{"formula": "Fe2Zr3Si4", "sg": "C2/m", "xc": "HISS", "DOS within ~0.2 eV of E_F [states/eV per atom]": 0.227}
{"formula": "Al", "case": "(10-11)-oriented film, ~11 Å thick, outermost Al replaced by Cu", "xc": "optB86b-vdW", "DOS within ~0.2 eV of E_F [states/eV per atom]": 0.375}
{"formula": "Mo2C", "sg": "R-3m", "case": "(11-20) surface, 8.9 Å film", "xc": "HSE06", "DOS within ~0.2 eV of E_F [states/eV per atom]": 0.525}
{"formula": "TiNb", "sg": "P4/nmm", "xc": "MGGAC", "DOS within ~0.2 eV of E_F [states/eV per atom]": 1.518, "⟨v_F⟩ [10⁵ m/s]": 3.510}
{"formula": "Pu2O3", "sg": "P-3m1", "xc": "r2SCAN", "remark": "doubtful", "DOS within ~0.2 eV of E_F [states/eV per atom]": 0.879, "spin polarization near the Fermi level [%]": 100}
{"formula": "Ta4VGe3", "sg": "I4/mcm", "case": "(101) surface, 11.1 Å film", "xc": "HSE06", "DOS within ~0.2 eV of E_F [states/eV per atom]": 0.338}
{"formula": "PtAu4", "sg": "I4/m", "xc": "AM05", "DOS within ~0.2 eV of E_F [states/eV per atom]": 0.329}
{"formula": "hexagonal HfB2 (10-11)", "case": "6.4-Å-thick slab", "xc": "r2SCAN+SOC", "DOS within ~0.2 eV of E_F [states/eV per atom]": 0.265}
{"formula": "Pt5Zn4Ga (101)", "sg": "P4/mmm", "case": "5.6-Å-thick slab", "xc": "r2SCAN", "DOS within ~0.2 eV of E_F [states/eV per atom]": 0.275}
{"formula": "In3Cu2Co2Sb3 (11-20)", "sg": "P3m1", "case": "4.1-Å-thick slab", "xc": "HSE06", "DOS within ~0.2 eV of E_F [states/eV per atom]": 0.407}
{"formula": "IrAl3", "sg": "P63/mmc", "xc": "LDA", "DOS within ~0.2 eV of E_F [states/eV per atom]": 0.236}
{"formula": "ErAgTe2", "sg": "P-421m", "xc": "r2SCAN", "DOS within ~0.2 eV of E_F [states/eV per atom]": 1.059, "spin polarization near the Fermi level [%]": -96.59, "largest local spin magnetic moment μ_spin [Bohr magnetons]": 2.894}
{"formula": "Y5CuGa4 (101)", "sg": "P4/mmm", "case": "13.7-Å-thick slab", "xc": "LDA", "DOS within ~0.2 eV of E_F [states/eV per atom]": 0.749}
{"formula": "WMo9", "sg": "P4/mmm", "case": "(110) surface, 4.4 Å film", "xc": "HSE06", "remark": "doubtful", "DOS within ~0.2 eV of E_F [states/eV per atom]": 0.700}
{"formula": "SrRu2Ge2 (101)", "sg": "I4/mmm", "case": "7.9-Å-thick slab", "xc": "OFR2", "DOS within ~0.2 eV of E_F [states/eV per atom]": 0.746}
{"formula": "BaAg4Sb2", "sg": "P42/mnm", "case": "(100) surface, 4.2 Å film", "xc": "HISS", "DOS within ~0.2 eV of E_F [states/eV per atom]": 0.199}
{"formula": "MgY2CoO6", "sg": "R-3", "xc": "PBEsol", "DOS within ~0.2 eV of E_F [states/eV per atom]": 0.519, "spin polarization near the Fermi level [%]": -99.58, "G_H [GPa]": 60.96, "VRH-averaged elastic modulus E [GPa]": 161.7, "C11 [GPa]": 283.4, "C12 [GPa]": 124.4}
{"formula": "Ti5In (10-10)", "sg": "P-62m", "case": "4.4-Å-thick slab", "xc": "HSE06", "DOS within ~0.2 eV of E_F [states/eV per atom]": 1.368}
{"formula": "Ca4PtAu (101)", "sg": "P4/mmm", "case": "16.2-Å-thick slab", "xc": "mBEEF", "DOS within ~0.2 eV of E_F [states/eV per atom]": 0.395}
{"formula": "HfSnS2Te2", "sg": "P2/m", "case": "two-dimensional structure, 2 layers thick", "xc": "LDA", "DOS within ~0.2 eV of E_F [states/eV per atom]": 0.155}
{"formula": "Ca2Pd3", "sg": "Cmce", "case": "(110) surface, 4.7 Å film", "xc": "r2SCAN+rVV10", "DOS within ~0.2 eV of E_F [states/eV per atom]": 0.268}
{"formula": "HfPd2In", "sg": "P4/mmm", "xc": "r2SCAN+SOC", "DOS within ~0.2 eV of E_F [states/eV per atom]": 0.457, "⟨v_F⟩ [10⁵ m/s]": 4.537}
{"formula": "Nb5Mo4Ru", "sg": "P4/mmm", "xc": "GAM", "DOS within ~0.2 eV of E_F [states/eV per atom]": 0.572}
{"formula": "Au2Cu3Al2", "case": "(001)-oriented film, film thickness ~13 Å, plane indexed on the ordered lattice", "xc": "BLYP", "DOS within ~0.2 eV of E_F [states/eV per atom]": 0.369}
{"formula": "YScAg4", "sg": "Cmmm", "xc": "HISS", "DOS within ~0.2 eV of E_F [states/eV per atom]": 0.308}
{"formula": "WMoGe2Si2", "sg": "Amm2", "case": "(010) surface, 4.6 Å film", "xc": "N12", "remark": "doubtful", "DOS within ~0.2 eV of E_F [states/eV per atom]": 0.670}
{"formula": "Mn2CrCGe", "sg": "I4/mcm", "xc": "vdW-DF", "DOS within ~0.2 eV of E_F [states/eV per atom]": 0.788, "spin polarization near the Fermi level [%]": -18.82, "largest local spin magnetic moment μ_spin [Bohr magnetons]": 1.381}
{"formula": "WPt3Ni (001)", "sg": "C2/c", "case": "8.8-Å-thick slab", "xc": "PBEsol", "DOS within ~0.2 eV of E_F [states/eV per atom]": 0.922}
{"formula": "CuNiO2", "case": "(100) film, about 7 Å thick (on the ordered crystal's own axes), with Li for the outermost Cu", "xc": "PBEsol", "DOS within ~0.2 eV of E_F [states/eV per atom]": 0.502, "spin polarization near the Fermi level [%]": -62.46, "largest local spin magnetic moment μ_spin [Bohr magnetons]": 0.293}
{"formula": "D019 Fe3Ga", "sg": "P63/mmc", "case": "(10-10) surface, 4.4 Å film", "xc": "r2SCAN", "DOS within ~0.2 eV of E_F [states/eV per atom]": 0.643, "spin polarization near the Fermi level [%]": -49.54, "largest local spin magnetic moment μ_spin [Bohr magnetons]": 2.684}
{"formula": "RhPtCu2", "sg": "R3m", "xc": "r2SCAN", "DOS within ~0.2 eV of E_F [states/eV per atom]": 1.067, "⟨v_F⟩ [10⁵ m/s]": 3.050}
{"formula": "MgSc2Ir", "sg": "Fm-3m", "case": "(110) surface, 4.7 Å film", "xc": "HSE06", "DOS within ~0.2 eV of E_F [states/eV per atom]": 0.884}